orthorhombic IrNiGeSi (space group Pmm2, #25), (110) face, 6.8 Å film
functional: r2SCAN+rVV10
mean density of states in a window of roughly ±0.2 eV centred on EF: 0.389 states/eV per atom